Computed values

Crystal  System  Functional  Remark  Result
bare W(110)  N atom (in C8H24N4Ta; bonded to 2 C and Ta) of the adsorbed product of the step Ta(NMe2)5 → Ta(NMe2)4* + NMe2*, coverage 0.88 per nm²  r2SCAN on r2SCAN+rVV10 geometries  the product may have lower forms  ground-state Bader charge of N -1.26 e
wurtzite ZnO alloyed with Be at 8.33% of the cation sites  uniform switching path through layered-hexagonal, (0001) film, ε_biax = +2%, one quasirandom Zn44Be4O48 cell  HSE06 on r2SCAN+rVV10 geometries  -  computed band gap (at the transition state) 3.03 eV